First-principles data

We ran HSE12 on NaLi2AcP2 (space group P-3m1) (-0.8% [0001] uniaxial strain) and found that its calculated E_gap is 1.7 eV.
We ran DFT-r2SCAN on CuAu5In2 (space group Pmm2) (-2% biaxial strain in the (010) plane) and found that its strain energy E_s is 2.622 meV per atom and its avg. in-plane stress (+ = tension) is -0.745 GPa.
We ran HSE06+BSE on Rb2MgMnF6 (space group P4/mmm) (+0.5% isotropic strain within the (001) plane) (remark: not the ground state) and found that its binding energy of the first direct exciton is 2.009 eV and its RI at 589 nm (incl. excitons) is 1.470.
We ran r2SCAN+D3(BJ) on Zr2TiS2Se4 (space group P3m1) (+2% isotropic strain within the (0001) plane) and found that its volume is 24 Å^3/atom.